Computed values

r²SCAN+rVV10 run on La2Si2O7 in the amorphous state, reaction Si-O + NH3 → Si-NH2 + H-O of one molecule with one Si-O bond, at one 1.61 Å bond picked as typical, with the attacked Si bonded to 4 O, and the leaving O to 1 Si and 2 La at angles of 95° and 139° to the bond (remark: not checked against measurements; a learned potential made the glass; other bonds change too; the search is unsure in glasses with a metal) finished: energy of the molecule beside the bond before it reacts (relative to the free gas and the empty glass) = 0.07 eV
HSE06-D3(BJ)//r²SCAN+rVV10 run on a-SiO2 with F at an areal density of 4.1 × 10¹⁴ cm⁻², etch step (*O)2SiF2 + CHF3(g) → (*O)SiF3 + *OCHF2 (CHF3 breaking the Si-O back bond; once the site has reacted with 1 HF), at the Si that starts bonded to F at 1.56, F at 1.57, O at 1.60 and O at 1.60 Å, whose 1.60 Å bond breaks, 1.45 nm² cell (remark: one edge is a state of the slab's back; one patch of a glass that a learned potential made; one site of one small amorphous model; the surface is metastable, as it has a lower form) finished: calculated gap of the thin slab with its surface states (before the step) = 7.67 eV, highest occupied level of the slab (before the step, relative to vacuum) = -9.83 eV, lowest unoccupied level of the slab (before the step, relative to vacuum) = -2.16 eV, calculated gap of the thin slab with its surface states (at the transition state) = 3.79 eV, calculated gap of the thin slab with its surface states (with the products adsorbed) = 7.70 eV
rev-vdW-DF2 run on solid Al(C13H25N2)(C4H9)2 (C13H25N2 has SMILES CC(=CC(C)=NC(C)(C)C)[N-]C(C)(C)C, C4H9 has SMILES [CH2-]C(C)C), molecular crystal, space group P21/c, 4 formula units per primitive cell (remark: this method missed its lab check on differences between like compounds; this functional's sublimation energies depend on the pseudopotentials) finished: static sublimation energy (no vibrations) = 136.6 kJ/mol, sublimation enthalpy at 298 K (estimated as the static energy minus 2RT) = 131.6 kJ/mol, energy to separate the crystal into unrelaxed molecules = 141.0 kJ/mol, energy change of a free molecule on relaxing from its shape in the crystal = -4.4 kJ/mol
r²SCAN on r²SCAN+rVV10 geometries run on adsorbate-free Co(0001), reacted PCl3 (split into P (on Co) and 3 × Cl (on Co)), coverage 1.19 per nm² (remark: other products may be lower) finished: work function with the adsorbate = 5.23 eV
r²SCAN+rVV10//rev-vdW-DF2 run on reaction Ir(cyclo[CH2CHCHCHCHCH])(MeCp)* → Ir(MeCp)* + cyclo[CH2CHCHCHCHCH]* on Ir(100) (remark: this method puts whole depositions too far uphill; a bond is so stretched that an adsorbate may be little more than its pieces; an adsorbate's ring lies on the surface, and has nearly left its metal) finished: reaction energy (each species adsorbed separately) = -0.87 eV
r2SCAN run on an interstitial O2 molecule in amorphous In-Ga-Zn oxide (In:Ga:Zn = 5:1:6), at a site beside a void where it rests at charge 0 as a triplet O2 molecule, with O bonded to no metal, and O bonded to Zn at 2.32 Å (remark: a learned potential made the glass; not checked against measurements, and a related check on crystals missed; one site in one model; includes a lasting rearrangement of the glass) finished: transition level below conduction band (-1/-2) = 0.34 eV
DD-r²SCAN run on alpha-alumina, C_O-Mg_Al complex, in its lowest form at each charge (remark: its two charges lie on unlike sites or axes; not checked against measurements) finished: transition level above valence band (+1/0) = 4.24 eV, pressure coefficient of the transition level's height above the valence band (+1/0) = 7 meV/GPa, pressure coefficient of the transition level's depth below the conduction band (+1/0) = 43 meV/GPa
LAK on r²SCAN geometries run on amorphous InZnO_x (In/Zn = 1/2), O atom (bonded to 2 In and 2 Zn; 2.73 Å from the defect) at an O vacancy (charge 0; the missing O was bonded to 1 In and 3 Zn; nearest metals Zn at 1.5 Å, Zn at 1.7 Å, Zn at 1.8 Å, In at 2.8 Å and In at 2.9 Å) (remark: such values missed their lab check; a learned potential made the glass) finished: quadrupole coupling C_Q of ¹⁷O = 2.07 MHz
r²SCAN on HSE06 geometries run on monoclinic gallium oxide, Hf_Ga-O_i complex, charge 0, spin 1/2, on the Ga site with 6 O at a mean 2.00 Å, about C1 symmetry, nucleus: Ga with 4 O at 1.83 to 1.89 Å, 2.37 Å from the atom with the most spin (remark: this charge is never the stable one) finished: quadrupole coupling eQVzz/h of ⁶⁹Ga = 26.4 MHz, net spin on the atom (in its Voronoi cell) = -0.005 electrons
PBEsol run on 2×1-reconstructed (100) face of silicon with one hydrogen atom chemisorbed on every dimer atom, band of the bend of CH bonded to two C and Ru (the 4th highest in wavenumber of 5 such; 4 modes per cell) at the reacting site after the step Si-H* + Ru(EtCp)(dmpd) → Si-Ru(EtCp)* + Hdmpd (dmpd = 2,4-dimethylpentadienyl), 1.2 nm² cell (remark: not checked against measurements; the product may have lower forms) finished: infrared intensity (per cell, field normal to the surface) = 4.2 km/mol
HSE06 at r²SCAN's lattice run on 4H-silicon carbide, B_Si-V_C complex, 4H polytype, charge 0, Cs symmetry, local vibrational mode: the 2nd highest of 2, mostly of atoms other than the defect's B, in a phonon gap (remark: its lab check passed, but had no case like this) finished: harmonic wavenumber = 711 cm-1
r2SCAN run on amorphous InGaZnO4 of low density (5.53 g/cm³), O atom (neighbours Ga at 1.86 Å (which has 5 O), Zn at 2.08 Å (5 O), In at 2.25 Å (5 O); 3.36 Å from the defect) at an O vacancy with one H 3.2 Å away (charge -1; as H on metal; the missing O was bonded to 3 In and 1 Ga; the metals nearest to the vacant site are Zn at 1.4 Å, In at 1.8 Å, In at 2.3 Å, Ga at 3.0 Å and Ga at 3.5 Å) (remark: not checked against measurements; a learned potential made the glass; metals trap two of the electrons, and in HSE06 such forms are almost never as stable as charge +1; includes a lasting rearrangement of the glass; without the cell's charged background, about 0.2 eV higher per unit of positive charge; with the core hole its sign may differ) finished: initial-state O 1s binding-energy shift (relative to its element's mean in the defect-free film) = -1.00 eV, initial-state O 1s binding-energy shift (relative to the same atom without the defect) = -0.99 eV
DD-r²SCAN run on wurtzite AlN (P63mc), S on N's site next to Zr on Al's site, in its lowest form at each charge (remark: not checked against measurements) finished: lowest principal value of the elastic dipole (positive if it expands the crystal) (charge 0) = 27.4 eV, middle principal value of the elastic dipole (positive if it expands the crystal) (charge 0) = 32.7 eV, highest principal value of the elastic dipole (positive if it expands the crystal) (charge 0) = 32.7 eV
PBE0-D3(BJ)/SMD//B3LYP-D4 run on hydrolysis of the Ge-Ge bond in GeH2(GeH3)-GeH3 (a cluster model of germanium) in aqueous solution, 4 further explicit waters, in pure water, direct path with no adduct (remark: this method missed its lab check) finished: Gibbs energy of the reactant complex relative to the separated reactants (25 °C) = 20.5 kJ/mol, Gibbs energy of the first transition state relative to the separated reactants (Ge-O forms, Ge-Ge breaks and 2 H transfers, 25 °C) = 165.8 kJ/mol, Gibbs energy of the intermediate relative to the separated reactants (with the bond broken and a new group on the center, 25 °C) = 162.0 kJ/mol, Gibbs energy of the product complex relative to the separated reactants (25 °C) = 50.5 kJ/mol
rev-vdW-DF2 run on dissociation of adsorbed N2H4 into adsorbed NH2NH and H on CO-precovered Mo(110) (7.1 CO per nm²), 1.12 nm² cell (remark: this method missed its lab check on clean surfaces' barriers) finished: activation barrier from the adsorbed reactant = 1.05 eV, reverse activation barrier from the separately adsorbed products = 1.80 eV, energy of the transition state less that on the clean surface, both relative to the gas = -0.09 eV
r²SCAN+rVV10 run on hydroxylated monoclinic ZrO2(-111) surface (4.5 bridging OH/nm²), surface Zr atom (bonded to 6 O and H; 1.8 Å below the adsorbate-free surface's top heavy atom) beside intact adsorbed SiH2(NHtBu)2, coverage 0.75 per nm² (remark: a bond of the surface opens) finished: shortest bond length Zr-O = 2.06 Å, longest bond length Zr-O = 2.18 Å, bond length Zr-H = 2.14 Å
LAK on r²SCAN geometries run on In-Ga-Zn oxide (amorphous, 3:2:1 metal atomic ratio), O atom (bonded to 1 Ga and 2 Zn; 2.86 Å from the defect) at interstitial H (charge -1; as H on metal; nearest metals In at 1.8 Å, Zn at 2.1 Å, Ga at 2.7 Å, Zn at 3.1 Å and Ga at 3.5 Å) (remark: such values missed their lab check; a learned potential made the glass; usually not the lowest form at this charge) finished: quadrupole coupling C_Q of ¹⁷O = 4.46 MHz
PBEsol on r²SCAN geometries run on Ta-site Ga in amorphous Ir45Ta55, mean over sites (remark: the same calculation in r2SCAN missed its lab check; a learned potential made the glass; some hops end in hardly any well; only 2 sites gave a value; sites were chosen for an easy hop of the host's atom) finished: activation energy of the vacancy hop relative to Ta's own (barrier difference less binding) = -0.09 eV
optB88-vdW//rev-vdW-DF2 run on reaction Mo((CH3)3CN)2(N(CH3)2)* → Mo((CH3)3CN)(N(CH3)2)* + (CH3)3CN* on Si-terminated Mo5Si3(110) (remark: this method puts whole depositions too far uphill; a ligand is bound by another atom than usual) finished: reaction energy (each species adsorbed separately) = -1.46 eV
RPBE-D3//r²SCAN+rVV10 run on HCOOH/monoclinic HfO2(001) adsorption system, bare surface, coverage 0.95 per nm², intact (remark: the surface is metastable, as it has a lower form; at best metastable, as a reacted form is lower in r2SCAN+rVV10; a bond of the surface opens) finished: adsorption energy (negative if bound) = -1.86 eV
HSE06 run on ZnO (zinc oxide), point defect Os_Zn, net spin 1 μB at charge +3 and 0 μB at charge +2 (remark: from an extrapolated curve; such barriers missed their lab check, and real ones can be far lower) finished: classical capture barrier from the configuration-coordinate curves (hole capture at charge +2) = 0.01 eV
LAK on r²SCAN geometries run on amorphous Ga-Zn oxide (Ga:Zn = 1:5), Zn atom (bonded to 5 O; 2.89 Å from the defect) at interstitial H (charge -1; as H on metal; nearest metals Zn at 1.6 Å, Zn at 1.7 Å, Zn at 2.7 Å, Zn at 2.9 Å and Zn at 3.0 Å) (remark: such values missed their lab check; a learned potential made the glass; usually not the lowest form at this charge; includes a lasting rearrangement of the glass; the sign means little, as η is near 1) finished: quadrupole coupling C_Q of ⁶⁷Zn = -7.5 MHz
r²SCAN with a full core hole run on amorphous InZnO_x (In/Zn = 5/1), O atom (neighbours Zn at 2.00 Å (which has 4 O), In at 2.14 Å (5 O), In at 2.19 Å (5 O), In at 2.23 Å (7 O)), defect-free, quenched sample 3, 1 eV broadening, energy scale calibrated to ZnO's measured peak (remark: not checked against measurements; a learned potential made the glass) finished: peak cross-section of the O K-edge absorption (1st of 4 peaks) = 1.08 Mb, peak cross-section of the O K-edge absorption (2nd of 4 peaks) = 0.69 Mb, peak cross-section of the O K-edge absorption (3rd of 4 peaks) = 0.82 Mb, peak cross-section of the O K-edge absorption (4th of 4 peaks) = 0.42 Mb
r2SCAN run on rutile SnO2 (P42/mnm), Os on Sn's site, net spin 1 μB at charge +3 and 0 μB at charge +2 (remark: one charge would lose its carrier to a band; such energies were too low in their lab check) finished: vertical emission energy if radiative (electron capture at charge +3) = 1.53 eV, vertical photoionization energy (hole release from charge +3) = 0.24 eV